Computed values

optB88-vdW gives the (100) facet of Sr$_{2}$MnO$_{3}$F in P4/nmm (5.7 Å film) (remark: not the ground state) a density of states within about 0.2 eV of the Fermi energy of 0.122 states/eV per atom, a DOS spin polarization near E$_{F}$ of 100 % and a maximum spin magnetic moment on a single atom of 3.514 μ_B.

HSE06 predicts that the (110) facet of Sr$_{4}$Mg$_{3}$Ag in P4/mmm (14.3 Å film) has a density of states within about 0.2 eV of the Fermi energy of 0.722 states/eV per atom.

LDA predicts that the (10-11) facet of La$_{4}$InGa$_{2}$ in R-3m (8.9 Å film) has a density of states within about 0.2 eV of the Fermi energy of 0.815 states/eV per atom.

r²SCAN gives the (110) facet of TiTe$_{4}$ in P4/mcc (13.7 Å film) a density of states within about 0.2 eV of the Fermi energy of 0.285 states/eV per atom.

HSE03 gives the (110) facet of MgMo$_{4}$Ir$_{5}$ in P4/mmm (5.9 Å film) a density of states within about 0.2 eV of the Fermi energy of 0.704 states/eV per atom.

r2SCAN+SOC gives Ta$_{3}$W$_{4}$ in I4/mmm a density of states within about 0.2 eV of the Fermi energy of 0.556 states/eV per atom.

LDA predicts that the (11-20) facet of TiCuAl in P-6m2 (10.5 Å film) has a density of states within about 0.2 eV of the Fermi energy of 1.050 states/eV per atom.

LDA predicts that the (110) surface of Mo2RhNi in Pmmm (8.8 Å film) has a density of states within about 0.2 eV of the Fermi energy of 1.009 states/eV per atom.

PBEsol predicts that the (110) surface of Mg3HfAu4 in P4/mmm (9.1 Å film) (remark: doubtful) has a density of states within about 0.2 eV of the Fermi energy of 0.562 states/eV per atom.

r²SCAN predicts that the (001) surface of Ag2Cu5 in I4/mmm (11.9 Å film) has a density of states within about 0.2 eV of the Fermi energy of 0.290 states/eV per atom.

PBEsol gives the (11-20) surface of Ti2PdN in R-3m (5.9 Å film) a density of states within about 0.2 eV of the Fermi energy of 0.808 states/eV per atom.

HSEsol gives the (11-20) facet of YRhAl$_{4}$Ge$_{2}$ in R-3m (10.2 Å film) (remark: doubtful) a density of states within about 0.2 eV of the Fermi energy of 0.261 states/eV per atom.

PBEsol predicts that the (010) surface of LaY5As6 in C2/m (6.2 Å film) has a density of states within about 0.2 eV of the Fermi energy of 0.525 states/eV per atom.

r²SCAN gives the (11-20) surface of Ru3Pt2Ni in P3m1 (8.1 Å film) a density of states within about 0.2 eV of the Fermi energy of 1.421 states/eV per atom.

vdW-DF-cx predicts that a (001) film of TiNiCu2 (about 10 Å thick ({001} on the underlying tetragonal axes), with Ag for the outermost Cu) has a density of states within about 0.2 eV of the Fermi energy of 0.610 states/eV per atom.

r2SCAN+SOC gives the (11-20) facet of BaPdGe$_{2}$ in R-3m (4.3 Å film) (remark: doubtful) a density of states within about 0.2 eV of the Fermi energy of 0.498 states/eV per atom.

r²SCAN gives the (100) surface of CaPtCuGa2 in P4/nmm (4.3 Å film) (remark: doubtful: the cells may differ in a second way, such as a distortion that only some of them made, so their differences needn't come from the stated change) a density of states within about 0.2 eV of the Fermi energy of 0.523 states/eV per atom.

HSE06 gives the (100) facet of Hf$_{2}$Co$_{2}$In in P4/mbm (7.1 Å film) a density of states within about 0.2 eV of the Fermi energy of 0.521 states/eV per atom.

PBEsol predicts that the (11-20) surface of LaPt4CuGa2 in R-3m (10.6 Å film) has a density of states within about 0.2 eV of the Fermi energy of 0.436 states/eV per atom.

vdW-DF gives the (001) surface of BaAsF in Cmcm (4.3 Å film) a density of states within about 0.2 eV of the Fermi energy of 1.025 states/eV per atom.

PBEsol gives the (100) surface of W2Co in I4/mcm (11.8 Å film) a density of states within about 0.2 eV of the Fermi energy of 0.980 states/eV per atom.

r²SCAN gives the (110) surface of Fe3Co2Pd in P4/mmm (5.8 Å film) a density of states within about 0.2 eV of the Fermi energy of 0.490 states/eV per atom and a maximum spin magnetic moment on a single atom of 3.269 μ_B.

LDA gives a (001) slab of TaRh (about 11 Å thick ({0001} on the underlying hexagonal axes), with Cu for the outermost Rh) (remark: doubtful: the cells may differ in a second way, such as a distortion that only some of them made, so their differences needn't come from the stated change) a density of states within about 0.2 eV of the Fermi energy of 0.998 states/eV per atom.

r²SCAN gives a (101) slab of SrNi$_{2}$Ga$_{2}$ (about 12 Å thick (on the ordered crystal's own axes), with Al for the outermost Ga) a density of states within about 0.2 eV of the Fermi energy of 0.513 states/eV per atom.

HSEsol gives the (110) facet of MgAgBi in F-43m (7.0 Å film) (remark: doubtful) a density of states within about 0.2 eV of the Fermi energy of 0.121 states/eV per atom.

PBEsol gives the (100) facet of MoCo$_{3}$ in Pmmn (8.0 Å film) a density of states within about 0.2 eV of the Fermi energy of 1.128 states/eV per atom, a DOS spin polarization near E$_{F}$ of -36.59 % and a maximum spin magnetic moment on a single atom of 0.946 μ_B.

r2SCAN+SOC predicts that PdZn$_{5}$ in Cmmm has a density of states within about 0.2 eV of the Fermi energy of 0.233 states/eV per atom.

HSE06 gives the (11-20) facet of Sc$_{2}$InS in R-3m (5.3 Å film) a density of states within about 0.2 eV of the Fermi energy of 0.564 states/eV per atom.

LDA gives the (101) surface of V2Sn in I4/mmm (12.1 Å film) a density of states within about 0.2 eV of the Fermi energy of 0.941 states/eV per atom.

mBEEF gives the (001) surface of Te in Pm-3m (16.2 Å film) a density of states within about 0.2 eV of the Fermi energy of 0.614 states/eV per atom.

WC gives the (110) facet of MnRhPtAl in F-43m (8.6 Å film) a density of states within about 0.2 eV of the Fermi energy of 0.470 states/eV per atom, a DOS spin polarization near E$_{F}$ of 2.44 % and a maximum spin magnetic moment on a single atom of 3.788 μ_B.

PBEsol gives the (101) facet of Mg$_{4}$La$_{3}$ in I4/mmm (10.3 Å film) a density of states within about 0.2 eV of the Fermi energy of 1.085 states/eV per atom.